{"compound": "Pd4Cu3Pb", "space_group": "I4/mmm, tetragonal", "method": "DFT-r2SCAN", "electronic density of states near the Fermi level (within about 0.2 eV) [states/eV per atom]": 0.313}
{"compound": "Pd2S3", "space_group": "R-3m, rhombohedral", "method": "DFT (LDA)", "electronic density of states near the Fermi level (within about 0.2 eV) [states/eV per atom]": 0.522}
{"compound": "SrO2", "space_group": "I4/mmm, tetragonal", "system": "under an applied pressure of 6 GPa", "method": "DD-RSH-CAM", "computed Eg^dir [eV]": 6.538}
{"compound": "Mo2N", "space_group": "P42/mnm, tetragonal", "method": "WC", "computed bandgap [eV]": 0.00, "experimental value": "Mo2N (phase not stated): band gap = 0 eV (a metal, no gap)"}